DFT results

Q: What does LDA give for Pt2Si3 (P6_3/mmc)?
A: The density of electronic states g(E) within roughly 0.2 eV on either side of the Fermi level is 0.290 states/eV per atom.